According to r2SCAN+rVV10, the etch step CH3F(g) → CH3 (on 1 O) + F (on 3 La), with the surface's La-O formed (CH3F breaking its C-F bond) on unpassivated hexagonal La₂O₃(0001) (1.20 nm² surface cell) (remark: charges from the smooth valence density) has a Bader charge of the reacting La atom at the transition state of 2.10 e, a Bader charge of the reacting O atom at the transition state of -1.36 e, a Bader charge of the reacting C atom at the transition state of 0.11 e and a Bader charge of the reacting F atom at the transition state of -0.70 e.